First-principles data

With AM05, we obtain for Ti4MoPd in P4/mmm, #123 a density of electronic states g(E) within roughly 0.2 eV on either side of the Fermi level of 1.235 states/eV per atom. Calculations on CuInSn in R-3m with hybrid DFT (HSE06) yield a density of electronic states g(E) within roughly 0.2 eV on either side of the Fermi level of 0.305 states/eV per atom. Calculations on Zr2GeC in R3m, #160 (on the lattice of Ti2GeC) with r²SCAN+SOC yield a density of electronic states g(E) within roughly 0.2 eV on either side of the Fermi level of 0.364 states/eV per atom and an avg. Fermi velocity v_F of 5.656 10⁵ m/s. With hybrid DFT (HSE06), we obtain for MoP2 in Cmc21 (-0.5% uniaxial strain along [100]) a density of electronic states g(E) within roughly 0.2 eV on either side of the Fermi level of 0.111 states/eV per atom. Calculations on Co3N in P6322 with PBEsol+SOC yield a density of electronic states g(E) within roughly 0.2 eV on either side of the Fermi level of 1.241 states/eV per atom, a largest atomic spin magnetic moment of 0.916 μ_B and a largest single-atom μ_orb (magnitude) of 0.032 μ_B. Calculations on YNi2GeAs in I4mm, #107 (on the lattice of YNi2GeP) with rSCAN yield a density of electronic states g(E) within roughly 0.2 eV on either side of the Fermi level of 0.412 states/eV per atom. With DFT (LDA), we obtain for GaZn5 in P-3m1, #164 (on the lattice of GaAl5) a density of electronic states g(E) within roughly 0.2 eV on either side of the Fermi level of 0.314 states/eV per atom. Calculations on Hg3Sn2Se4Te in R3m, #160 with vdW-DF3-opt2 (remark: doubtful) yield a density of electronic states g(E) within roughly 0.2 eV on either side of the Fermi level of 0.373 states/eV per atom. Calculations on MgZrRhZn in F-43m, #216 with hybrid DFT (HSE06) yield a density of electronic states g(E) within roughly 0.2 eV on either side of the Fermi level of 0.582 states/eV per atom and an avg. Fermi velocity v_F of 5.060 10⁵ m/s. With DFT (LDA), we obtain for MgY3O in Pm-3m, #221 a density of electronic states g(E) within roughly 0.2 eV on either side of the Fermi level of 0.639 states/eV per atom. With DFT (LDA), we obtain for GaAl3N3Sb in P3m1, #156 a density of electronic states g(E) within roughly 0.2 eV on either side of the Fermi level of 0.148 states/eV per atom. Calculations on Cd2MgSe2Te in Immm, #71 (on the lattice of Pb2MgSe2Te) with DFT (r2SCAN) yield a density of electronic states g(E) within roughly 0.2 eV on either side of the Fermi level of 0.077 states/eV per atom.